Simulation summary

MgMo<sub>2</sub>O<sub>4</sub> in Fd-3m, start: r²SCAN; spin-polarised G₀W₀@r2SCAN (with PBEsol+U's spin-orbit coupling added); r2SCAN+G0W0 band gap with SOC 2.29 eV; conduction band edge spin splitting (r2SCAN+G0W0 with SOC) 0.00 eV; E(lowest empty d) − E<sub>CBM</sub> (G₀W₀/r²SCAN + SOC) 0.00 eV
CuV<sub>2</sub>O<sub>6</sub> in P-1, start: r²SCAN; spin-polarised G₀W₀@r2SCAN (with r2SCAN+U's spin-orbit coupling added); r2SCAN+G0W0 band gap with SOC 2.61 eV; conduction band edge spin splitting (r2SCAN+G0W0 with SOC) 1.04 eV; E(lowest empty d) − E<sub>CBM</sub> (G₀W₀/r²SCAN + SOC) 0.00 eV